Calculated properties

- Sr3MoO6 (space group R-3), neutral O vacancy (site 1 of 2), 40-atom cell, from the pure elements: DFT-PBEsol formation energy 5.49 eV